r2SCAN + T-matrix and Boltzmann transport run on zinc-blende GaSb in F-43m, F on Sb's site, neutral, F relaxed off the site, like an interstitial beside a vacancy, 1e20 defects/cm³ (remark: this method missed its lab check) finished: average phonon-defect scattering rate at 0.5 THz due to force-constant changes only = 0.35 ns⁻¹, average phonon-defect scattering rate at 1 THz due to force-constant changes only = 13 ns⁻¹, average phonon-defect scattering rate at 1.5 THz due to force-constant changes only = 87 ns⁻¹, average phonon-defect scattering rate at 2 THz due to force-constant changes only = 94 ns⁻¹, average phonon-defect scattering rate at 3 THz due to force-constant changes only = 150 ns⁻¹
HSE06 hybrid DFT run on 4H-SiC in P63mc, Se migration by the vacancy mechanism, path: the lowest for long-range travel within one plane, on Si's site, paired with a vacancy of Si, charge -2 (remark: a rival form or path lies close; not checked against measurements) finished: minimum eigenvalue of ΔPij = Pij(saddle) − ⟨Pij(ground state)⟩, averaged over orientations, P being the elastic dipole tensor (positive for expansion) = -3.4 eV, middle eigenvalue of ΔP = P_saddle − ⟨P_ground state⟩, with ⟨ ⟩ the average over orientations (positive for lattice expansion) = 0.8 eV, largest eigenvalue of ΔPij = Pij(saddle) − ⟨Pij(ground state)⟩ averaged over orientations (positive for lattice expansion) = 15.1 eV
HSE06 hybrid DFT run on interstitial O near the a-Al2O3/a-InGa3Zn2O8 interface, 2.9 Å into the amorphous Al2O3 from interface 2, bonded to 2 O at charge +2, bonded to 3 Al at charge -2 (remark: one site in one model; this method missed its lab check) finished: Fermi contact coupling of 17O at the atom carrying the most spin, charge state +1 = -56.4 MHz
ωB97X-D3(BJ) run on metathesis reaction TaBr5 + Al(C2H5)3 → Ta(C2H5)Br4 + Al(C2H5)2Br in the gas phase finished: r(Ta–C) for the bond formed in the first product = 2.14 Å, Mayer's bond order for the new tantalum-carbon bond in the first-listed product = 1.08, partial atomic charge (Hirshfeld) on Ta in product 1 = 0.53 e, new Al–Br bond length in the second product = 2.27 Å, Mayer bond order (MBO) of the newly formed Al–Br bond in the second product = 1.12, q_Hirshfeld(Al) in product 2 = 0.54 e
PBEsol ΔSCF on r2SCAN geometries run on α-aluminum oxide, point defect V_O, charge -2, atom: Al with 3 O at 1.97 to 2.16 Å and 2 Al at 2.48 Å, 1.1 Å from the defect (remark: such values missed their lab check, which had only other elements) finished: EB(Al 2p) − EB(Al 2p, perfect crystal) = -2.81 eV
r2SCAN+rVV10 run on a free-standing (100) film of 8 cation layers cut from tetragonal (P42/nmc) Hf0.5Zr0.5O2, indexed on a 3.6 × 3.6 × 5.2 Å cell, Hf and Zr in alternate planes, with 2 × (O replaced by 2 F) on each face per 37 Å² cell (remark: not checked against measurements; it may have no barrier to the lower form; only metastable) finished: average Bader charge on the cations of cation plane 1, counting inwards from the surface (mean of the two sides) = 2.70 e, average Bader charge on the cations of cation plane 2, counting inwards from the surface (mean of the two sides) = 2.71 e, average Bader charge on the cations of cation plane 3, counting inwards from the surface (mean of the two sides) = 2.68 e, average Bader charge on the cations of cation plane 4, counting inwards from the surface (mean of the two sides) = 2.68 e
r2SCAN+rVV10 run on 3-atom W cluster on the Ag(111) surface, lowest form found, unreacted with the surface (remark: this method missed its lab check; rests on an intact structure that is metastable against reacting with the surface) finished: binding energy per atom relative to isolated adatoms (positive = bound) = 2.40 eV, binding energy of one atom to the rest of the adsorbed cluster, relative to an isolated adatom (positive if bound) = 4.03 eV, excess energy per atom relative to the bulk metal = 3.61 eV, per-atom atomization energy of the supported cluster, to free atoms and the bare surface = 4.74 eV
rev-vdW-DF2 run on isolated Ta atom on Ru(0001) precovered with 1 ML of fcc-site H (remark: the same calculation in r2SCAN+rVV10 missed its lab check on metal adatoms; the adatom is metastable, as it's lower once it enters or rearranges the surface) finished: adatom adsorption energy, E_ads = E(slab+atom) − E(slab) − E(atom) = -5.964 eV